| Formula | Case | Functional | Remark | Quadrupole coupling C_Q of ¹¹⁵In [MHz] |
|---|---|---|---|---|
| a-InGaZnO4 obtained at a quenching rate of 270 K ps⁻¹ | In atom (bonded to 6 O; 3.09 Å from the defect) at interstitial H (charge -1; as H on metal; nearest metals Ga at 1.6 Å, Zn at 2.3 Å, Zn at 2.5 Å, In at 3.1 Å and Ga at 3.1 Å) | LAK on r²SCAN geometries | such values missed their lab check, which had only other elements; a learned potential made the glass; usually not the lowest form at this charge | 359 |